First-principles data

Crystal  Symmetry  Method  Remark  Formation energy [eV atom⁻¹]
RbSb2  C2/m  mBEEF  doubtful: it includes the strain energy of another functional's geometry  -0.37
Zn20Fe2Ti  Fd-3m, No. 227  HSE06  -  0.05
Sc6Sb2P  P-62m, No. 189  vdW-DF-cx  -  -0.95
W3Ti  R-3m, No. 166  PBEsol  -  -0.07